First-principles data

Task: estimate the rev-vdW-DF2//PBE0-D3(BJ) result for the gas-phase reaction Al(N(CH3)2)2(MeCp) → Al(MeCp) + CH3N(CH3)N(CH3)CH3 (remark: not checked against measurements).
Answer: reaction enthalpy at 298 K 239.4 kJ/mol

Task: estimate the rev-vdW-DF2 result for CHOH adsorbate on the aluminum-terminated (001) face of θ-CuAl2.
Answer: shortest bond from adsorbate C to surface Al 2.02 Å, shortest bond from adsorbate O to surface Al 1.97 Å, C-H bond length within the adsorbate 1.10 Å, C-O bond length within the adsorbate 1.53 Å and O-H bond length within the adsorbate 0.98 Å

Q: What does DFT-r2SCAN give for a Ga atom (bonded to 4 O; 3.96 Å from the defect) at an O vacancy (charge 0; the missing O was bonded to 2 Ga and 2 Zn; nearest metals Zn at 1.6 Å, Ga at 1.6 Å, Zn at 2.2 Å, Ga at 2.3 Å and Ga at 3.2 Å) in amorphous ternary oxide containing gallium and zinc in a mole ratio of 5 to 1 (remark: not checked against measurements; a learned potential made the glass; with the core hole its sign may differ)?
A: The initial-state Ga 1s binding-energy shift (relative to its element's mean in the defect-free film) is -0.31 eV and the initial-state Ga 1s binding-energy shift (relative to the same atom without the defect) is 0.07 eV.

Task: estimate the DFT-HSE06 result for arsenic at an interstitial site in ordered In0.125Al0.875N in Cm, monoclinic (an ordered alloy) (remark: a lower state may be missing; not converged with the cell's size; the host's gap may be too narrow; this method missed its lab check).
Answer: transition level above valence band (0/-1) 3.00 eV and transition level below conduction band (0/-1) 1.55 eV

Q: What does RPBE//r²SCAN+rVV10 give for the reaction HF(g) → F(surface) + 1/2 H2(g) on initially bare Si(100), with buckled dimers (p(2×2)), after adsorbing 6.8 F per nm² (1.18 nm² cell) (remark: r2SCAN+rVV10 missed its lab check on metals)?
A: The mean reaction energy (from zero up to this coverage) is -1.68 eV.

Task: estimate the PBE0-D3(BJ) result for the gas-phase reaction Ni(MeCp)(allyl) → Ni(allyl) + MeCp.
Answer: shortest Ni-C distance to the leaving ligand in the reactant 2.059 Å, longest Ni-C distance to the leaving ligand in the reactant 2.156 Å, total Wiberg-Mayer bond order to the leaving ligand 0.86, Bader charge on the leaving ligand in the reactant -0.35 e and electronic dissociation energy to unrelaxed fragments 397 kJ/mol

Q: What does DFT-r2SCAN give for Ti_Ga at the (11-20) prismatic stacking fault in GaN in P63mc, hexagonal (with a shift of 1/2[1-101], charge +1) (remark: not checked against measurements)?
A: The segregation energy (on the site nearest the fault plane, negative if bound) is -0.094 eV and the segregation energy (on the lowest site near the fault, negative if bound) is -0.098 eV.

Task: estimate the DFT-HSE06 result for threefold-coordinated Si atom bonded to two N and one O, close to the Si4O5N2/Si(001) interface (4.1 Å into the amorphous Si4O5N2 from interface 1, total charge 0, reaction: Si-H + HF → Si-F + H2) (remark: one path at one site in one model; an end point may not be fully relaxed; not checked against measurements).
Answer: energy of the initial state relative to the neutral passivated site alone and HF in the gas -0.16 eV and reaction energy from separated reactants to separated products -1.06 eV

Q: What does DFT-HSE06 give for interstitial Pd in zinc-blende AlAs in F-43m (remark: a lower state may be missing; a further charge may be stable; this method missed its lab check)?
A: The highest stable charge is 1 e and the lowest stable charge is 0.00 e.

Task: estimate the r²SCAN-D4//PBE0-D3(BJ) result for the gas-phase reaction InH3(PMe3) → InH3 + PMe3 (remark: this method missed its lab check).
Answer: bond dissociation enthalpy at 298 K 91.0 kJ/mol

Q: What does B3LYP-D4/C-PCM give for the fourth transition state in the aqueous cleavage of the Si-N bond of Si(NHSiH3)(OSiH3)(OH)-NHSiH3 (a cluster model of silicon oxynitride) by acid hydrolysis with H3O⁺ (3 further explicit waters, etchant at 1 mol/L, associative path; at this point: Si-N breaks)?
A: The Si-N distance (bond to the leaving group) is 2.622 Å and the magnitude of the imaginary frequency is 92 cm-1.

Task: estimate the r²SCAN+rVV10//rev-vdW-DF2 result for the (10-12) surface of Ni2Al3 in P-3m1 (outer planes as cut: Al/AlNi/AlNi/Al at depths of 0.0/0.7/1.3/2.0 Å, axes: 4.0 × 4.0 × 4.9 Å) (remark: not checked against measurements).
Answer: work function 4.32 eV

Task: estimate the PBE0-D3(BJ)/SMD//B3LYP-D4 result for the NH3-facilitated splitting of the Si–N linkage of Si(NHSiH3)2(OH)-NHSiH3 (a molecular model of silicon nitride) by water in aqueous media (3 further explicit waters, etchant at 1 mol/L, an alternative to the lowest path found, associative path) (remark: this method missed its lab check; ωB97M-V's Si-N barriers are far below those from measured etch rates).
Answer: Gibbs energy barrier at 25 °C (largest rise from the reactants or any minimum reached first) 67.2 kJ/mol

Q: What does ωB97X-D3(BJ) give for gaseous SiCpCl2⁻ (singlet, anion of: dichloro(cyclopentadienyl)silicon)?
A: The shortest Si-C distance (center to ligand) is 2.038 Å, the longest Si-C distance (center to ligand) is 3.426 Å, the Si-Cl distance (center to ligand) is 2.217 Å, the Cl-Si-Cl angle is 96 degrees and the Cl-Si-Cp angle is 111 degrees.

Task: estimate the DFT-HSE06 result for interstitial O in a stack of monoclinic HfO2(010) sandwiched between TiN(001) electrodes (2.1 Å from the electrode's outer plane at interface 2, 9.4×10¹³ per cm²) (remark: one site in one model; the defect moves or rebonds away from this site; includes another atom's leaving its site; not checked against measurements).
Answer: formation energy at the electrode's Fermi level (against O2 molecules) -5.79 eV

Task: estimate the HSE06+rVV10 on r²SCAN+rVV10 geometries result for one Sb atom on free-standing 1L 1H-MoS2 with a 21.8°-misoriented 5-7 tilt boundary with S-S bonds (remark: the same calculation in r2SCAN+rVV10 missed its lab check).
Answer: binding energy (at its deepest site, against the free atom, positive if bound) 1.08 eV, energy relative to the free atom (at the transition state for passing through) -0.08 eV, energy relative to an adatom on the pristine sheet (at its deepest site) -0.78 eV and energy relative to an adatom on the pristine sheet (at the transition state for passing through) 0.22 eV